F6TiZn (space group Fm-3m), -3% biaxial strain in the (001) plane / hybrid DFT (HSE06) / theoretical electronic band gap 6.47 eV
Ge2Hf2NbTi (space group P-4m2) / WC (remark: doubtful: it includes the strain energy of another functional's geometry) / formation energy from the elements -0.71 eV per atom
Br2Sn (space group C2/m) / RS-DDH+SOC / theoretical electronic band gap 2.62 eV; vs lab value: Br2Sn (Pnma): band gap 3.4 eV
GaAl2NP2 (space group Cm) / DFT (PBEsol) / formation energy from the elements -0.61 eV per atom
Pd2Ga3 (space group P-3m1) / WC / formation energy from the elements -0.58 eV per atom
CdCuHf (space group P4/nmm) / DFT (PBEsol) / formation energy from the elements 0.13 eV per atom
La3P2S (space group P-3m1) / DFT (PBEsol) / formation energy from the elements -1.84 eV per atom
CHf3N3Ti (space group P3m1) / DFT (r2SCAN) / D(E) averaged from about 0.2 eV below to about 0.2 eV above E_F 0.261 states/eV per atom
InLa7 (space group Fm-3m), +4.5% uniaxial strain along [110], other dimensions held / PET-MAD-S 1.6 (machine-learned potential) / lowest zone-center optical phonon frequency (negative if imaginary) -41.13 cm-1
Al2CO (space group I-42d), -1% uniaxial strain along [100] / DFT (r2SCAN) / energy relative to the unstrained structure 0.360 meV/atom / longitudinal stress in uniaxial tension (+) or compression (−) -0.961 GPa
CsKNa2Te2 (space group P4mm) / DFT (r2SCAN) / directionally averaged hole effective mass (harmonic mean) 1.043 m₀
AgSb2Ti6 (space group P-62m) / DFT (r2SCAN) / D(E) averaged from about 0.2 eV below to about 0.2 eV above E_F 0.805 states/eV per atom